Calculations on CHf3N3Nb (space group Pmmm) (on the lattice of Hf3ZrCN3) with AM05 yield a D(E) averaged from about 0.2 eV below to about 0.2 eV above EF of 0.314 states/eV per atom.
With DFT (r2SCAN), we obtain for As3SSc4 (space group Cmmm) (+1% biaxial strain in the (001) plane) a D(E) averaged from about 0.2 eV below to about 0.2 eV above EF of 0.236 states/eV per atom, a strain energy of 2.450 meV atom⁻¹ and a ⟨σ∥⟩ (tension positive) of 1.927 GPa.
With revTPSS, we obtain for AgCuZn2 (space group Fm-3m) (on the lattice of PdAgZn2) a D(E) averaged from about 0.2 eV below to about 0.2 eV above EF of 0.245 states/eV per atom and a ⟨vF⟩ of 13.86 10⁵ m/s.
With HISS, we obtain for AlAs3BiIn3 (space group R3m) a D(E) averaged from about 0.2 eV below to about 0.2 eV above EF of 0.024 states/eV per atom.
With rSCAN, we obtain for Ti2TaSb (space group P4/mmm) a D(E) averaged from about 0.2 eV below to about 0.2 eV above EF of 0.697 states/eV per atom and a ⟨vF⟩ of 3.515 10⁵ m/s.
Calculations on Al3As2InN2 (space group P3m1) with DFT (LDA) yield a D(E) averaged from about 0.2 eV below to about 0.2 eV above EF of 0.080 states/eV per atom, a VRH shear modulus G of 41.39 GPa, a Hill-averaged Young's modulus of 109.4 GPa, an elastic stiffness constant C11 of 149.3 GPa, an elastic stiffness constant C12 of 76.97 GPa and an elastic stiffness constant C13 of 66.29 GPa.
Calculations on NbO (space group Pm-3m) (+3% biaxial strain in the (110) plane) with SOGGA11 yield a D(E) averaged from about 0.2 eV below to about 0.2 eV above EF of 0.398 states/eV per atom, a strain energy of 29.00 meV atom⁻¹ and a ⟨σ∥⟩ (tension positive) of 12.76 GPa.
With DFT (r2SCAN), we obtain for AlCo3Ta2 (space group Cmmm) a D(E) averaged from about 0.2 eV below to about 0.2 eV above EF of 0.857 states/eV per atom.
With DFT-PBEsol, we obtain for TiGaAl (space group P-6m2) (on the lattice of ScGaAl) a D(E) averaged from about 0.2 eV below to about 0.2 eV above EF of 0.779 states/eV per atom, a ⟨vF⟩ of 3.230 10⁵ m/s, a direction-averaged Drude plasma frequency of 3.866 eV, an in-plane Drude plasma frequency of 3.002 eV, a Drude plasma energy ħω_p along the c axis of 5.177 eV and a product of resistivity and electron mean free path, averaged over directions of 12.87 10⁻¹⁶ Ω m².
With SCAN, we obtain for AlOTi2 (space group P63/mmc) a D(E) averaged from about 0.2 eV below to about 0.2 eV above EF of 0.637 states/eV per atom.
With DFT-PBEsol, we obtain for ZrNi2Si2 (space group I4/mmm) a D(E) averaged from about 0.2 eV below to about 0.2 eV above EF of 0.591 states/eV per atom, a direction-averaged Drude plasma frequency of 5.263 eV, an in-plane Drude plasma frequency of 4.599 eV, a Drude plasma energy ħω_p along the c axis of 6.388 eV, a product of resistivity and electron mean free path, averaged over directions of 9.490 10⁻¹⁶ Ω m² and a ρλ perpendicular to the c-axis of 11.44 10⁻¹⁶ Ω m².
Calculations on Mo7Nb (space group Im-3m) with WC yield a D(E) averaged from about 0.2 eV below to about 0.2 eV above EF of 0.618 states/eV per atom.